Simulation summary

SiCl2I2* → SiCl2I* + I* on Si/Ti-terminated Ti5Si3(0001)
functional: rev-vdW-DF2
remark: the program warned about an electronic state; it probably has a faster way to split; a reactant or product has no intact minimum
silicon-iodine distance in the activated complex (bond being broken): 3.40 Å
absolute value of the transition-state imaginary frequency, frozen slab: 66 cm⁻¹
net atomic Bader charges summed over the adsorbate in the transition state: -1.18 e